Computed values

| compound | space group | case | theory | remark | result |
|---|---|---|---|---|---|
| GeSi3C3Sn | Pm, #6 | -0.75% uniaxial strain along [001] | r²SCAN | - | longest distance from Si to its first shell of neighbours 2.012 Å; mean transverse strain 0.128 % |
| SiO2 | Cc | -3.6% uniaxial strain along [010] | r²SCAN | - | longest distance from Si to its first shell of neighbours 1.617 Å; mean transverse strain -0.409 % |
| NiPtGeSi | P2_1/m, #11 | -1.5% biaxial strain in the (100) plane | GGA-PBE | - | longest distance from Si to its first shell of neighbours 2.470 Å; strain normal to the (100) plane 1.791 % |
| Ni8Ge3Si5 | Cm | -1.6% uniaxial strain along [010] | GGA-PBEsol | - | longest distance from Si to its first shell of neighbours 2.729 Å; mean transverse strain 0.684 % |
| NbSi3C2Ge2 | P3m1, #156 | at 2 GPa | GGA-PBEsol | doubtful: the result may have an error that comes from the set-up or the analysis | longest distance from Si to its first shell of neighbours 2.603 Å |
| Ti2WHfSi4 | Pm, #6 | +1.6% uniaxial strain along [100] | GGA-PBEsol | - | longest distance from Si to its first shell of neighbours 2.833 Å; mean transverse strain -0.443 % |
| Sn2GeSiO8 | Pm | +3% biaxial strain in the (001) plane | GGA-PBEsol | - | longest distance from Si to its first shell of neighbours 1.952 Å; strain normal to the (001) plane -3.429 % |
| Sn9Si3O16 | C222 | -1.5% biaxial strain in the (001) plane | r²SCAN | - | longest distance from Si to its first shell of neighbours 1.878 Å; strain normal to the (001) plane 0.577 % |
| PdPt3Ge2Si2 | Pm, #6 | at 2 GPa | r²SCAN | - | longest distance from Si to its first shell of neighbours 2.606 Å; change in volume -1.190 % |
| Sn3SiGe2 | Imm2, #44 | -2% biaxial strain in the (001) plane | GGA-PBEsol | - | longest distance from Si to its first shell of neighbours 2.583 Å; strain normal to the (001) plane 1.867 % |
| AuSi4 | Ccce, #68 | at 2.5 GPa | GGA-PBEsol | - | longest distance from Si to its first shell of neighbours 2.572 Å; change in volume -2.074 % |
| calcio-olivine (C2S) | - | -3% biaxial strain in the (001) plane | r²SCAN | - | longest distance from Si to its first shell of neighbours 1.651 Å; strain normal to the (001) plane 2.272 % |
| ordered Hf0.5Ti0.5Si2 | Amm2, #38 | +1.5% uniaxial strain along [100] | GGA-PBEsol | - | longest distance from Si to its first shell of neighbours 2.772 Å; mean transverse strain -0.409 % |
| MoW2Si6 | C222, #21 | - | GGA-PBEsol | - | longest distance from Si to its first shell of neighbours 2.674 Å |
| TiSi (titanium monosilicide) | Cmmm, #65 | +1.5% biaxial strain in the (001) plane | LDA | - | longest distance from Si to its first shell of neighbours 2.785 Å; strain normal to the (001) plane -1.325 % |
| Si4C3Ge | Pmm2, #25 | at 8 GPa | rev-vdW-DF2 | - | longest distance from Si to its first shell of neighbours 2.414 Å; change in volume -8.659 % |
| ordered Si0.5Ge0.5 | Pmma, #51 | +0.5% biaxial strain in the (001) plane | GGA-PBE | - | longest distance from Si to its first shell of neighbours 2.429 Å; strain normal to the (001) plane -0.343 % |
| ordered Zr0.25Ti0.75Si0.75Ge0.25 | Pm, #6 | -1.5% biaxial strain in the (010) plane | GGA-PBEsol | - | longest distance from Si to its first shell of neighbours 2.795 Å; strain normal to the (010) plane 1.127 % |
| TaWMo2Si8 | Cmm2 | at 1.5 GPa | GGA-PBEsol | - | longest distance from Si to its first shell of neighbours 2.646 Å; change in volume -0.689 % |
| Ti2V2Si3Ge | Pm | +2% uniaxial strain along [010] | r²SCAN | - | longest distance from Si to its first shell of neighbours 2.781 Å; mean transverse strain -0.662 % |
| GeSi2 | Cm, #8 | at 6 GPa | GGA-PBE | - | longest distance from Si to its first shell of neighbours 2.384 Å; change in volume -6.313 % |
| Ni3CoSi8 | Cmmm, #65 | +3% uniaxial strain along [001] | GGA-PBE | - | longest distance from Si to its first shell of neighbours 2.729 Å; mean transverse strain -0.824 % |
| ordered TiTaSi1.5Ge0.5 | Pmm2, #25 | +2.4% biaxial strain in the (001) plane | GGA-PBEsol | - | longest distance from Si to its first shell of neighbours 3.097 Å; strain normal to the (001) plane -2.928 % |
| C54 TiSi2 | Fddd | +2.25% uniaxial strain along [010] | GGA-PBEsol | - | longest distance from Si to its first shell of neighbours 2.814 Å; mean transverse strain -0.132 % |